{"compound": "Cu2YSi2", "space_group": "I4/mmm, tetragonal", "method": "r2SCAN", "a-axis lattice constant [Å]": 3.961, "lattice constant c [Å]": 9.928, "mass density [g/cm3]": 5.803, "⟨d_NN⟩ [Å]": 2.496, "min. internuclear distance [Å]": 2.348}
{"compound": "Mg4La2PtPd", "space_group": "Amm2", "system": "Ba substituting for La (next to 10 Mg and 3 Pd), 1 in 6", "method": "r2SCAN", "a-axis lattice constant [Å]": 8.371, "cell parameter along the b axis [Å]": 4.323, "lattice constant c [Å]": 10.63, "avg. dopant–NN distance (13 neighbors) [Å]": 3.471, "per-atom volume change ΔV/V_0 [%]": 1.865}
{"compound": "Ti3MoFe2", "space_group": "P4/mmm", "method": "r2SCAN", "a-axis lattice constant [Å]": 2.991, "lattice constant c [Å]": 9.224, "mass density [g/cm3]": 7.069, "⟨d_NN⟩ [Å]": 2.593, "average distance d_avg from Mo to the 14 nearest atoms [Å]": 2.850}
{"compound": "ZrHf6C3N4", "space_group": "C2/m, monoclinic", "method": "r2SCAN", "a-axis lattice constant [Å]": 5.623, "cell parameter along the b axis [Å]": 3.246, "lattice constant c [Å]": 18.62}
{"compound": "Co4Zr3Hf3Si6", "space_group": "Amm2, orthorhombic", "system": "substitutional Au impurity at the Co site (AuCo) (site 2 of 2), 1 in 12", "method": "r2SCAN", "a-axis lattice constant [Å]": 12.84, "cell parameter along the b axis [Å]": 3.831, "lattice constant c [Å]": 10.00, "avg. dopant–NN distance (4 neighbors) [Å]": 2.468, "per-atom volume change ΔV/V_0 [%]": 1.108}
{"compound": "Sr2SnO4", "space_group": "P42/ncm", "method": "r2SCAN", "a-axis lattice constant [Å]": 5.781, "lattice constant c [Å]": 12.54}
{"compound": "V2GeO6", "space_group": "C2/m, monoclinic", "method": "r2SCAN", "a-axis lattice constant [Å]": 13.85, "cell parameter along the b axis [Å]": 2.855, "lattice constant c [Å]": 4.641, "mass density [g/cm3]": 4.903, "⟨d_NN⟩ [Å]": 1.890, "angle β between the conventional lattice vectors a and c [°]": 93.19}
{"compound": "Y2HfRh2", "space_group": "P4/mbm", "method": "r2SCAN", "a-axis lattice constant [Å]": 7.029, "lattice constant c [Å]": 4.366}
{"compound": "SnGe6Si9", "space_group": "Pm, monoclinic", "system": "substitutional P impurity at the Si site (PSi) (site 1 of 9), 1 in 18", "method": "r2SCAN", "a-axis lattice constant [Å]": 6.843, "cell parameter along the b axis [Å]": 3.936, "lattice constant c [Å]": 12.97, "avg. dopant–NN distance (4 neighbors) [Å]": 2.403, "per-atom volume change ΔV/V_0 [%]": -0.280}
{"compound": "KNaWO2F4", "space_group": "P4/nmm", "system": "N substituting for O (site 1 of 2), 25% N", "method": "HSE06", "a-axis lattice constant [Å]": 5.983, "lattice constant c [Å]": 8.537, "avg. dopant–NN distance [Å]": 1.725, "per-atom volume change ΔV/V_0 [%]": 0.570}
{"compound": "Rh4BaO8", "space_group": "R-3m, rhombohedral", "system": "substitutional P impurity at the O site (PO) (site 1 of 2), 1 in 16", "method": "r2SCAN", "a-axis lattice constant [Å]": 6.114, "lattice constant c [Å]": 18.41, "avg. dopant–NN distance (3 neighbors) [Å]": 2.311, "per-atom volume change ΔV/V_0 [%]": 0.112}
{"compound": "Sc4Sb3Se", "space_group": "Pmm2, orthorhombic", "method": "r2SCAN", "a-axis lattice constant [Å]": 4.088, "cell parameter along the b axis [Å]": 6.821, "lattice constant c [Å]": 7.101}